{"formula": "Ti4HgGaN2", "sg": "P-6m2", "xc": "DFT (r2SCAN)", "unscreened intraband plasma energy [eV]": 2.43, "smallest principal Drude plasma energy ħω_p [eV]": 1.61, "ħω of the lowest plasmon [eV]": 14.96, "−ε′/ε″ (633 nm)": 0.01, "αs (opaque sample) [%]": 43, "visible light transmission (VLT) through a 10 nm film [%]": 23}
{"formula": "PdRh4Ru", "sg": "P4/mmm", "xc": "DFT (r2SCAN)", "unscreened intraband plasma energy [eV]": 7.54, "smallest principal Drude plasma energy ħω_p [eV]": 6.52, "ħω of the lowest plasmon [eV]": 8.99, "−ε′/ε″ (633 nm)": 1.1, "αs (opaque sample) [%]": 17, "visible light transmission (VLT) through a 10 nm film [%]": 11}